Simulation summary

With DFT (r2SCAN), we obtain for SrPt6B4 in P-3m1 a real part ε1 of the complex permittivity for 633 nm light of -2.6 and an ε2 at 633 nm of 19.
Calculations on NdNi2Ge2 in I4/mmm with DFT (r2SCAN) yield a real part ε1 of the complex permittivity for 633 nm light of 1.6 and an ε2 at 633 nm of 9.3.
Calculations on Ca2Cu3ZnAl4 in P-4m2 with DFT (r2SCAN) yield a real part ε1 of the complex permittivity for 633 nm light of -13 and an ε2 at 633 nm of 11.
Calculations on tetragonal BCNiY in P4/nmm with DFT (r2SCAN) yield a real part ε1 of the complex permittivity for 633 nm light of 1.1 and an ε2 at 633 nm of 19.
With DFT (r2SCAN), we obtain for monoclinic C3SiV6 in P2_1/m a real part ε1 of the complex permittivity for 633 nm light of -0.22 and an ε2 at 633 nm of 24.
With DFT (r2SCAN), we obtain for tetragonal Al4IrLaSi2 in P4/mmm a real part ε1 of the complex permittivity for 633 nm light of 3.1 and an ε2 at 633 nm of 25.
Calculations on hexagonal B6Ta2Yb in P6/mmm with DFT (r2SCAN) yield a real part ε1 of the complex permittivity for 633 nm light of 0.82 and an ε2 at 633 nm of 20.
Calculations on cubic Mn2SnTi in Fm-3m with DFT (r2SCAN) yield a real part ε1 of the complex permittivity for 633 nm light of -2.3 and an ε2 at 633 nm of 23.
With r2SCAN+rVV10, we obtain for monoclinic Bi5In4Mg3 in C2/m a real part ε1 of the complex permittivity for 633 nm light of -8.4 and an ε2 at 633 nm of 29.
With DFT (r2SCAN), we obtain for RuPd8 in I4/mmm a real part ε1 of the complex permittivity for 633 nm light of -19 and an ε2 at 633 nm of 25.
With DFT (r2SCAN), we obtain for cubic HfInIrPd in F-43m a real part ε1 of the complex permittivity for 633 nm light of 3.4 and an ε2 at 633 nm of 9.1.
With DFT (r2SCAN), we obtain for orthorhombic Ga3Sr2 in Fdd2 a real part ε1 of the complex permittivity for 633 nm light of -5.6 and an ε2 at 633 nm of 19.
With DFT (r2SCAN), we obtain for tetragonal Ga3InIr4Sr2 in P-4m2 a real part ε1 of the complex permittivity for 633 nm light of -3.6 and an ε2 at 633 nm of 24.
With DFT (r2SCAN), we obtain for orthorhombic Ba3Si4 in Immm a real part ε1 of the complex permittivity for 633 nm light of 6.1 and an ε2 at 633 nm of 6.8.
With DFT (r2SCAN), we obtain for orthorhombic La3Pd4Zn4 in Immm a real part ε1 of the complex permittivity for 633 nm light of -7.3 and an ε2 at 633 nm of 15.
With DFT (r2SCAN), we obtain for B2 HfRu in Pm-3m a real part ε1 of the complex permittivity for 633 nm light of 7.6 and an ε2 at 633 nm of 25.